Simulation summary

Q: What does r2SCAN ΔSCF on HSE06 geometries give for a Hf atom (bonded to 5 O at 1.96 to 2.17 Å and 1 Si at 3.08 Å; 1.9 Å from the defect's centre; 2.1 Å into the amorphous HfO2 from the interface) at an O vacancy (charge 0; 1.0 Å into the amorphous HfO2 from the interface) in a stack of Si(001) with an overlayer of HfO2 (remark: atoms' shifts narrowly missed their lab check; one small model of the interface; a final state kept from drawing electrons into an empty level; the frozen core made Hf's shifts 21% too large in test molecules)?
A: The core-level Hf 4f binding-energy shift (relative to the same atom without the defect) is 0.08 eV.

Task: estimate the HSE06 ΔSCF on r2SCAN geometries result for a phosphorus atom occupying a silicon lattice site complexed with a hafnium vacancy in hafnium silicate (I41/amd) (charge -1, atom: Hf with 7 O at 1.96 to 2.22 Å, 3.6 Å from the defect) (remark: such values missed their lab check, which had only other elements; the frozen core may make Hf's shifts 10 to 20% too large).
Answer: core-level Hf 4f binding-energy shift (relative to the perfect crystal) -0.53 eV

Q: What does HSE06 ΔSCF on HSE06+D3(BJ) geometries give for a Hf atom (bonded to 6 O at 1.97 to 2.48 Å; 4.8 Å from the defect's centre; 3.5 Å into the amorphous HfO2 from the interface) at an O vacancy with added H (charge +3; 0.9 Å into the amorphous HfO2 from the interface) in a stack of non-crystalline HfO2 on top of a single WSe2 monolayer (remark: atoms' shifts narrowly missed their lab check; one small model of the interface; includes a wider rearrangement of the stack; an unsure alignment; atoms move off their sites; the passivant doesn't stay bonded at the defect; the frozen core made Hf's shifts 21% too large in test molecules)?
A: The core-level Hf 4f binding-energy shift (relative to the same atom without the defect) is 0.76 eV.

Task: estimate the LAK ΔSCF on r2SCAN geometries result for a Hf atom (bonded to 7 O at 1.97 to 2.34 Å; bonded to the added O; 2.8 Å into the monoclinic HfO2(010) from the electrode's outer plane) at interstitial O (3.8 Å into the monoclinic HfO2(010) from the electrode's outer plane) in a stack of monoclinic HfO2(010) film with Mo(110) top and bottom electrodes and 5.6 × 10¹⁴ cm⁻² of extra oxygen (remark: atoms' shifts narrowly missed their lab check; one small model of the interface; includes a wider rearrangement of the stack; atoms move off their sites; a final state screened by an electron from the metal, up to 1 eV under the poorly screened one; the shift's zero is unsure by a few tenths of an eV; the frozen core made Hf's shifts 21% too large in test molecules).
Answer: core-level Hf 4f binding-energy shift (relative to the mean line 3 to 5.5 Å from the metal in the monoclinic HfO2(010) without the defect) -0.36 eV

Q: What does r2SCAN ΔSCF give for a nitrogen atom occupying an oxygen lattice site complexed with an yttrium atom occupying a zirconium lattice site in HZO (Pc) (polar orthorhombic phase, Hf and Zr in alternate (001) planes, charge +2, on the O site with 2 Hf at 2.04 to 2.13 Å and 1 Zr at 2.17 Å, atom: Hf with 6 O at 2.08 to 2.22 Å and 1 N at 2.27 Å, 2.2 Å from the defect) (remark: such values missed their lab check, which had only other elements; the frozen core may make Hf's shifts 10 to 20% too large)?
A: The core-level Hf 4f binding-energy shift (relative to the perfect crystal) is 0.19 eV, the initial-state part of the Hf 4f shift (relative to the perfect crystal) is 0.23 eV and the final-state (screening) part of the Hf 4f shift (relative to the perfect crystal) is -0.04 eV.

Task: estimate the PBEsol ΔSCF on r2SCAN geometries result for Ga on Zr's site next to Hf on Zr's site in monoclinic ZrO2 (P21/c) (charge -1, atom: Hf with 7 O at 2.04 to 2.25 Å, part of the defect) (remark: such values missed their lab check, which had only other elements; the frozen core may make Hf's shifts 10 to 20% too large).
Answer: core-level Hf 4f binding-energy shift (relative to Hf on Zr's site at charge 0) -0.25 eV

Q: What does r2SCAN ΔSCF give for a magnesium atom occupying a hafnium lattice site complexed with a sulfur atom occupying an oxygen lattice site in baddeleyite-type hafnium oxide (charge +2, on the O site with 3 Hf at 2.04 to 2.14 Å, atom: Hf with 6 O at 2.02 to 2.24 Å and 1 S at 2.64 Å, 2.3 Å from the defect) (remark: such values missed their lab check, which had only other elements; the frozen core may make Hf's shifts 10 to 20% too large)?
A: The core-level Hf 4f binding-energy shift (relative to the perfect crystal) is 0.46 eV, the initial-state part of the Hf 4f shift (relative to the perfect crystal) is 0.55 eV and the final-state (screening) part of the Hf 4f shift (relative to the perfect crystal) is -0.09 eV.

Q: What does HSE06 ΔSCF give for a Hf atom (bonded to 5 O at 2.03 to 2.37 Å and 1 N at 2.12 Å; bonded to the added N; 0.5 Å into the amorphous HfO2 from the interface) at an O vacancy with added N (charge -1; at the interface) in a stack of amorphous In2O3 with an amorphous HfO2 overlayer (remark: atoms' shifts narrowly missed their lab check; one small model of the interface; the frozen core made Hf's shifts 21% too large in test molecules)?
A: The core-level Hf 4f binding-energy shift (relative to the mean line inside the amorphous HfO2 without the defect) is -0.75 eV.

Q: What does LAK ΔSCF on r2SCAN geometries give for a Hf atom (bonded to 6 O at 2.00 to 2.34 Å and 1 Cl at 2.62 Å; bonded to the added Cl; 2.9 Å into the orthorhombic Hf0.5Zr0.5O2 from the electrode's outer plane that the polarization points towards) at interstitial Cl (1.5 Å into the orthorhombic Hf0.5Zr0.5O2 from the electrode's outer plane that the polarization points towards) in a stack of TiN(111)/orthorhombic Hf0.5Zr0.5O2/TiN(111) stack with 5.6 additional O atoms per nm² (remark: atoms' shifts narrowly missed their lab check; one small model of the interface; the oxide has a head-to-head domain wall; includes a wider rearrangement of the stack; atoms move off their sites; without the defect, a final state screened by an electron from the metal, up to 1 eV under the poorly screened one; a final state screened by an electron from the metal, up to 1 eV under the poorly screened one; the frozen core made Hf's shifts 21% too large in test molecules)?
A: The core-level Hf 4f binding-energy shift (relative to the same atom without the defect) is -0.05 eV.

Q: What does r2SCAN ΔSCF on HSE06 geometries give for a Hf atom (bonded to 6 O at 1.96 to 2.26 Å; 3.0 Å from the defect's centre; 3.0 Å into the amorphous HfO2 from the interface) at an O vacancy with added 2 H (charge +4; 1.8 Å into the amorphous HfO2 from the interface) in a stack of amorphous InGaZn4O7 with an amorphous HfO2 overlayer (remark: atoms' shifts narrowly missed their lab check; one small model of the interface; includes a wider rearrangement of the stack; the passivant doesn't stay bonded at the defect; the frozen core made Hf's shifts 21% too large in test molecules)?
A: The core-level Hf 4f binding-energy shift (relative to the same atom without the defect) is 0.92 eV.

Q: What does HSE06 ΔSCF give for a Hf atom (bonded to 6 O at 2.02 to 2.23 Å; 5.7 Å from the defect's centre; 4.8 Å into the amorphous Hf0.5Zr0.5O2 from the SiO2/Hf0.5Zr0.5O2 interface nearest the channel's upper face) at interstitial H (charge +1; 1.4 Å into the amorphous Hf0.5Zr0.5O2 from the SiO2/Hf0.5Zr0.5O2 interface nearest the channel's lower face) in a stack of film of Hf0.5Zr0.5O2 on SiO2-covered Si(001) (remark: atoms' shifts narrowly missed their lab check; one small model of the interface; without the defect, a final state kept from drawing electrons into an empty level; a final state kept from drawing electrons into an empty level; the frozen core made Hf's shifts 21% too large in test molecules)?
A: The core-level Hf 4f binding-energy shift (relative to the same atom without the defect) is -0.03 eV.

Q: What does PBEsol ΔSCF on r2SCAN geometries give for Ga on Al's site next to Hf on Al's site in alpha-Al2O3 (R-3c) (charge +1, atom: Hf with 6 O at 1.98 to 2.11 Å, part of the defect) (remark: such values missed their lab check, which had only other elements; the frozen core may make Hf's shifts 10 to 20% too large)?
A: The core-level Hf 4f binding-energy shift (relative to Hf on Al's site at charge +1) is -0.05 eV.

Task: estimate the PBEsol ΔSCF on HSE06 geometries result for a Hf atom (bonded to 6 O at 1.98 to 2.35 Å; 3.7 Å into the amorphous HfO2 from the SiO2/HfO2 interface nearest the channel's lower face) in a stack of HfO2/SiO2/Si0.75Ge0.25(001) (channel strained to Si) (remark: atoms' shifts narrowly missed their lab check; one small model of the interface; the alloy is an ordered stand-in; a final state kept from drawing electrons into an empty level; the frozen core made Hf's shifts 21% too large in test molecules).
Answer: core-level Hf 4f binding-energy shift (relative to the mean line inside the amorphous HfO2) -0.22 eV, initial-state part of the Hf 4f shift (relative to the mean line inside the amorphous HfO2) -0.24 eV and final-state (screening) part of the Hf 4f shift (relative to the mean line inside the amorphous HfO2) 0.02 eV

Q: What does r2SCAN ΔSCF give for a hafnium atom occupying a germanium lattice site complexed with a germanium vacancy in α-quartz germanium dioxide (charge 0, atom: Hf with 5 O at 1.94 to 2.74 Å, part of the defect) (remark: such values missed their lab check, which had only other elements; the frozen core may make Hf's shifts 10 to 20% too large)?
A: The core-level Hf 4f binding-energy shift (relative to Hf on Ge's site at charge 0) is 0.39 eV, the initial-state part of the Hf 4f shift (relative to Hf on Ge's site at charge 0) is 0.51 eV and the final-state (screening) part of the Hf 4f shift (relative to Hf on Ge's site at charge 0) is -0.12 eV.

Task: estimate the r2SCAN ΔSCF result for a Hf atom (bonded to 6 O at 2.02 to 2.19 Å; 2.0 Å from the defect's centre; 3.4 Å into the monoclinic HfO2(010) from the electrode's outer plane) at an O vacancy (4.1 Å into the monoclinic HfO2(010) from the electrode's outer plane) in a stack of m-phase HfO2(010) film between TiN(001) contacts with 7.5 added oxygen atoms per square nanometer (remark: atoms' shifts narrowly missed their lab check; one small model of the interface; includes a wider rearrangement of the stack; atoms move off their sites; the defect has rebonded away from its first site; a lower structure may be missing; the frozen core made Hf's shifts 21% too large in test molecules).
Answer: core-level Hf 4f binding-energy shift (relative to the same atom without the defect) 0.32 eV

Q: What does PBEsol ΔSCF on HSE06 geometries give for a Hf atom (bonded to 6 O at 2.04 to 2.20 Å; 2.4 Å from the defect's centre; 1.3 Å into the amorphous HfO2 from the interface) at an O vacancy (charge 0; 0.7 Å into the amorphous In3GaZn2O8 from the interface) in a stack of amorphous In3GaZn2O8 with an amorphous HfO2 overlayer (remark: atoms' shifts narrowly missed their lab check; one small model of the interface; the frozen core made Hf's shifts 21% too large in test molecules)?
A: The core-level Hf 4f binding-energy shift (relative to the same atom without the defect) is -0.06 eV, the initial-state part of the Hf 4f shift (relative to the same atom without the defect) is 0.04 eV and the final-state (screening) part of the Hf 4f shift (relative to the same atom without the defect) is -0.10 eV.

Q: What does r2SCAN ΔSCF on HSE06 geometries give for a Hf atom (bonded to 8 O at 2.06 to 2.54 Å; 2.7 Å from the defect's centre; 3.0 Å into the amorphous HfO2 from the interface) at interstitial H (charge +1; 1.9 Å into the amorphous HfO2 from the interface) in a stack of amorphous Al2O3 with an amorphous HfO2 overlayer (remark: atoms' shifts narrowly missed their lab check; one small model of the interface; includes a wider rearrangement of the stack; the frozen core made Hf's shifts 21% too large in test molecules)?
A: The core-level Hf 4f binding-energy shift (relative to the mean line inside the amorphous HfO2 without the defect) is 0.43 eV.

Task: estimate the HSE06 ΔSCF on HSE06+D3(BJ) geometries result for a Hf atom (bonded to 1 F at 1.91 Å and 6 O at 2.00 to 2.70 Å; bonded to the added F; 3.2 Å into the amorphous HfO2 from the interface) at an O dangling bond (backed by one Hf) with F in place of the O (charge 0; 1.5 Å into the amorphous HfO2 from the interface) in a stack of non-crystalline HfO2 on top of a single WS2 monolayer (remark: atoms' shifts narrowly missed their lab check; one small model of the interface; the frozen core made Hf's shifts 21% too large in test molecules).
Answer: core-level Hf 4f binding-energy shift (relative to the mean line inside the amorphous HfO2 without the defect) 0.33 eV

Q: What does PBEsol ΔSCF on HSE06 geometries give for a Hf atom (bonded to 5 O at 1.94 to 2.12 Å; 2.4 Å from the defect's centre; 1.2 Å into the amorphous HfO2 from the interface) at an O vacancy (charge +2; 1.8 Å into the amorphous HfO2 from the interface) in a stack of amorphous InGaZnO4 with an amorphous HfO2 overlayer (remark: atoms' shifts narrowly missed their lab check; one small model of the interface; the frozen core made Hf's shifts 21% too large in test molecules)?
A: The core-level Hf 4f binding-energy shift (relative to the mean line inside the amorphous HfO2 without the defect) is 0.52 eV, the initial-state part of the Hf 4f shift (relative to the mean line inside the amorphous HfO2 without the defect) is 0.45 eV and the final-state (screening) part of the Hf 4f shift (relative to the mean line inside the amorphous HfO2 without the defect) is 0.07 eV.

Task: estimate the HSE06 ΔSCF result for a Hf atom (bonded to 4 O at 1.92 to 2.27 Å and 1 Si at 2.81 Å; 2.0 Å from the defect's centre; 1.6 Å into the amorphous HfSiO4 from the interface) at an O vacancy (charge 0; 2.8 Å into the amorphous HfSiO4 from the interface) in a stack of Si(001) with an overlayer of HfSiO4 (remark: atoms' shifts narrowly missed their lab check; one small model of the interface; includes a wider rearrangement of the stack; atoms move off their sites; the frozen core made Hf's shifts 21% too large in test molecules).
Answer: core-level Hf 4f binding-energy shift (relative to the same atom without the defect) -0.64 eV

Q: What does r2SCAN ΔSCF on HSE06 geometries give for a Hf atom (bonded to 6 O at 2.10 to 2.20 Å; 2.1 Å from the defect's centre; 3.6 Å into the orthorhombic Hf0.5Zr0.5O2 from the interface) at an O vacancy (charge 0; 4.5 Å into the orthorhombic Hf0.5Zr0.5O2 from the interface) in a stack of o-Hf0.5Zr0.5O2(100)/a-SiO2 heterostructure (remark: atoms' shifts narrowly missed their lab check; one small model of the interface; the alloy is an ordered stand-in; the frozen core made Hf's shifts 21% too large in test molecules)?
A: The core-level Hf 4f binding-energy shift (relative to the mean line inside the orthorhombic Hf0.5Zr0.5O2 without the defect) is -0.29 eV.